Computed values

| formula | case | theory | remark | log10(R_Ru(0001)/R_SiO2) for uptake at 250 °C | log10(R_Ru(0001)/R_SiO2) for uptake at 350 °C |
|---|---|---|---|---|---|
| bare Ru(0001) vs. a-SiO2 (4.1 OH/nm²) | initial uptake of (2,4-dimethylpentadienyl)(ethylcyclopentadienyl)ruthenium after the inhibitor butanal (100 Pa; a full layer wherever it stays), precursor gas at 10 Pa | transition-state theory on rev-vdW-DF2//r2SCAN+rVV10 (no better than guessing on published processes) | this method missed its lab check on sticking probabilities; first steps on ideal surfaces, not a film's selectivity; one patch of a glass that a learned potential made; the slab has a lower form; this approach missed its lab check on selectivity; uptake on Ru(0001) may be too high; uptake on SiO2 is rough | -3.7 | -4.1 |